First-principles data

MACE-MPA-0 (machine-learned potential) predicts that Al2Ga2SiO8 [C2/m] has an aggregate shear-wave velocity V_S of 4.716 km s⁻¹ and a Debye temperature Θ_D from the average sound velocity of 719.9 K.